Calculated properties

Formula, Space group, System, measured, Theory, Remark, Result
Sn4Si3Ge, P3m1, +0.75% biaxial strain in the (0001) plane, -, PET-OMAD-S (machine-learned potential), -, volume 27.5 Å^3/atom
AlCuS2, "R-3m, rhombohedral", -, "AlCuS2 (I-42d): electron mass 0.12 m_e (single crystal, exciton reflectivity analysis)", r2SCAN, -, electron effective mass 0.39 m_e
4H-germanium, -, uniaxial [0001] strain of +2%, -, LAK, -, strain energy per atom 4.322 meV per atom; uniaxial normal stress (compression negative) 2.740 GPa
TaW3Se8, "Imm2, orthorhombic", uniaxial [100] strain of +1%, -, r2SCAN+rVV10, -, density of states within about 0.4 eV of the Fermi energy 0.252 states/eV per atom
K2NiF4, I4/mmm, -, "ordered moment 2 μB (K2NiF4 type, for Ni)", PBEsol, not the ground state, largest atomic spin magnetic moment 1.698 Bohr magnetons
CrRh3, "Pm-3m, cubic", uniaxial [111] strain of +2.4%, -, r2SCAN, -, total magnetic moment per atom 0.44 μ_B/atom
HfTe2, P63mc, +1.6% biaxial strain in the (0001) plane, -, WC, -, density of states within about 0.2 eV of the Fermi energy 0.255 states/eV per atom
ordered In0.5Ga0.5As, "Imma, orthorhombic", -, -, r2SCAN, -, density of states within about 0.4 eV of the Fermi energy 0.520 states/eV per atom; relative energy vs. P4/mmm ordering -14.99 meV per atom
CAsF5N2OTe2, "P21/c, monoclinic", -, -, rVV10, -, Hill-averaged shear modulus GH 6.17 GPa; Young's modulus E in the Hill approximation 16.74 GPa; ν (Hill average) 0.356
BaSb5O8, "P4/m, tetragonal", -, -, r2SCAN, -, density of states within about 0.4 eV of the Fermi energy 0.167 states/eV per atom
Bi3SbSeTe5, R3m, -, -, mBEEF, -, calculated band gap 0.52 eV
Mn2Cu3CoO6, "C2/m, monoclinic", -, -, PBE+U, -, "calculated k-mesh bandgap (can be wider than the actual bandgap, values under 0.1 eV given as 0) 0.00 eV"